α-aluminum oxide in R-3c, rhombohedral, Sb replacing Al, total spin moment of 1 μB in the -1 charge state and 0 μB in the -2 charge state by HSE06 + one-dimensional multiphonon theory (remark: such values missed their lab check badly, and real capture can be far faster) -> direct NMP electron capture cross section, 300 K, charge state -1 1.5e-18 cm², direct NMP electron capture cross section, 150 K, charge state -1 4e-19 cm², direct NMP electron capture cross section, 450 K, charge state -1 2.5e-18 cm², electron capture coefficient C_n at 300 K by direct multiphonon capture, initial charge state -1 2.7e-11 cm³/s, E_σ for electron capture near 300 K, initial charge state q = -1 0.04 eV
amorphous In-Zn-O with In:Zn = 1:5, O atom (bonded to 2 In and 2 Zn; 2.90 Å from the defect) at an O vacancy holding one H (charge -1; as H on metal; the missing O was bonded to 4 Zn; nearest metals Zn at 1.8 Å, Zn at 1.9 Å, Zn at 2.4 Å, Zn at 2.6 Å and Zn at 3.2 Å) by r²SCAN (remark: such values missed their lab check; a learned potential made the glass; it may ionize in a larger cell; metals trap two of the electrons, and in HSE06 such forms are almost never as stable as charge +1; the sign means little, as η is near 1) -> NQCC C_Q for ¹⁷O 2.34 MHz, η (EFG) 0.96
interfacial Zn in the Ru(0001)/N-TiN(111) coincidence interface (N-terminated TiN), 1.01 nm² of interface per solute atom, surface cell ratio 16:13, relative rotation 13.9°, residual TiN strain 0.3% / 0.3% by GGA-PBEsol (remark: the same calculation in r2SCAN missed its lab check; an idealized interface, with no sites tried inside the TiN) -> free-surface minus interface segregation energy per solute atom (Rice-Wang, negative = embrittling), with the solute on the Ru fracture surface -0.43 eV
HCHO adsorbate on Mo(111) by rev-vdW-DF2 (remark: this method missed its lab check on binding energies) -> harmonic Gibbs free energy of adsorption at 10 Pa and 200 °C -0.93 eV, harmonic Gibbs free energy of adsorption at 10 Pa and 300 °C -0.68 eV, harmonic Gibbs free energy of adsorption at 10 Pa and 400 °C -0.42 eV
clean GaAs(110), Si atom (in Cl3Si; bonded to 3 Cl, and to As of the surface) of reacted SiCl4 (split into Cl3Si (on As) and Cl (on Ga)), coverage = 0.74/nm2 by r²SCAN on r²SCAN+rVV10 geometries (remark: other products may be lower) -> Bader effective charge of silicon in the ground state 2.38 e, Bader atomic charge q(Si) in the core-hole final state, hole charge counted 1.58 e, adsorbate Bader electron gain in the core-hole state (overstates charge transfer) 0.82
Br⁻ formation from gaseous IrCl3Br by electron-induced ion-pair dissociation, leaving IrCl3⁺ by r²SCAN-D4//ωB97X-D3(BJ) (remark: not checked against measurements; a ground state's spin is unsure) -> thermodynamic energy threshold E_thr at 0 K 8.01 eV
I transfer from adsorbed SiBrI to the Si/Ti-terminated C54-TiSi2(131) surface (unit cell with a < b < c) to give SiBr* and I* by optB88-vdW//rev-vdW-DF2 (remark: not checked against measurements; a bond is so stretched that an adsorbate may be little more than its pieces) -> reaction energy for separately adsorbed reactants and products 0.26 eV
wurtzite AlN with Sc on 16.7% of the cation sites, (0001) film at -2% biaxial strain, one quasi-random Al40Sc8N48 cell by DFT-LDA (remark: not checked against measurements) -> ε_⊥^S (static, E ⊥ c) 8.75, static dielectric constant parallel to c at constant strain, ε_∥^S 10.58
CHCHCHCHCCHC(ads) → CCHCHCHCCHC(ads) + H(ads) on the Rh(111) surface by r²SCAN+rVV10//rev-vdW-DF2 (remark: the same calculation in rev-vdW-DF2 missed its lab check; the slab's lower magnetic state isn't used) -> E_a from the adsorbed reactant 0.35 eV
silicon, Se–H complex (Se_Si–H_i), total spin moment of 0 μB in the +1 charge state and 1 μB in the 0 charge state by HSE (remark: depends on the cell's size; such energies were too low in their lab check) -> vertical photoionization energy for electron emission from charge state 0 0.06 eV, vertical emission energy for radiative capture of a hole by the defect in charge state 0 1.08 eV, vertical valence-band-to-defect transition energy, initial charge +1 1.14 eV
anosovite-type tantalum(V) nitride, interstitial O atom by r²SCAN -> oxygen Bader net charge at a total defect charge of 0 -0.87 e, oxygen Bader net charge at a total defect charge of -2 -1.16 e
Al(C5H5)(N(CH3)2)2* decomposition to Al(N(CH3)2)2* and C5H5* on the Al/Rh-terminated RhAl(110) slab by optB88-vdW//rev-vdW-DF2 (remark: the same calculation in rev-vdW-DF2 missed its lab check; an earlier saddle may be higher; the top lies below the separated reactants or products) -> E_a from the adsorbed reactant -0.10 eV, transition-state energy relative to the gas-phase reactant -2.81 eV